{"compound": "GaMnTiC", "space_group": "P-6m2, hexagonal", "system": "point defect v_Mn^×, calculated in a cell of 32 atoms", "method": "r2SCAN+rVV10", "density of states within about 0.4 eV of the Fermi energy [states/eV per atom]": 0.464, "spin polarization around the Fermi energy [%]": 15.11, "net spin magnetisation per cell [Bohr magnetons]": 14.09, "largest local magnetic moment (spin contribution) [Bohr magnetons]": 2.429}
{"compound": "NbVAl2", "space_group": "P4/mmm", "system": "neutral V vacancy, 32-atom cell", "method": "HSEsol", "density of states within about 0.4 eV of the Fermi energy [states/eV per atom]": 0.452}
{"compound": "Sr3Mn2FeO9", "space_group": "P3m1", "system": "Rb substituting for Sr (site 2 of 3), 1 in 9", "method": "DFT (LDA)", "density of states within about 0.4 eV of the Fermi energy [states/eV per atom]": 0.402, "spin polarization around the Fermi energy [%]": 19.78, "net spin magnetisation per cell [Bohr magnetons]": 11.09, "largest local magnetic moment (spin contribution) [Bohr magnetons]": 2.571}
{"compound": "WTa3O6", "space_group": "R3, rhombohedral", "system": "point defect Zr_Ta (site 3 of 3), on 1 of 12 sublattice sites", "method": "mBEEF", "remark": "doubtful: the cells may differ in a second way, such as a distortion that only some of them made, so their differences needn't come from the stated change", "density of states within about 0.4 eV of the Fermi energy [states/eV per atom]": 0.333}
{"compound": "BiTiSe2", "space_group": "P-6m2, hexagonal", "system": "point defect Ti_Bi^×, calculated in a cell of 36 atoms", "method": "GAM", "density of states within about 0.4 eV of the Fermi energy [states/eV per atom]": 0.429, "spin polarization around the Fermi energy [%]": 43.79, "largest local magnetic moment (spin contribution) [Bohr magnetons]": 1.285}
{"compound": "La2IrAu3Ga4", "space_group": "C222", "system": "Ag substituting for Au (5-fold site), 1 in 9", "method": "DFT (r2SCAN)", "density of states within about 0.4 eV of the Fermi energy [states/eV per atom]": 0.531}
{"compound": "Zn2Ir3", "space_group": "R-3m, rhombohedral", "method": "hybrid DFT (HSE06)", "density of states within about 0.4 eV of the Fermi energy [states/eV per atom]": 0.391}
{"compound": "TaNb4TiC6", "space_group": "P1, triclinic", "system": "point defect v_C^× (next to 4 Nb and 2 Ta), calculated in a cell of 36 atoms", "method": "hybrid DFT (HSE06)", "density of states within about 0.4 eV of the Fermi energy [states/eV per atom]": 0.271}
{"compound": "Pd3In", "space_group": "Pm-3m", "system": "Zn substituting for In, 1 in 8", "method": "DFT (r2SCAN)", "density of states within about 0.4 eV of the Fermi energy [states/eV per atom]": 0.728}
{"compound": "PdFe15", "space_group": "Pm-3m, cubic", "system": "point defect H_i^×, calculated in a cell of 32 atoms", "method": "DFT (r2SCAN)", "density of states within about 0.4 eV of the Fermi energy [states/eV per atom]": 0.604, "spin polarization around the Fermi energy [%]": -57.35, "net spin magnetisation per cell [Bohr magnetons]": 80.74, "largest local magnetic moment (spin contribution) [Bohr magnetons]": 2.887}
{"compound": "1T-ZrTe2", "method": "DFT (LDA)", "density of states within about 0.4 eV of the Fermi energy [states/eV per atom]": 0.351}
{"compound": "W4NbCN4", "space_group": "P3m1, trigonal", "system": "point defect B_N (site 2 of 4), on 1 of 16 sublattice sites", "method": "hybrid DFT (HSE06)", "density of states within about 0.4 eV of the Fermi energy [states/eV per atom]": 0.309}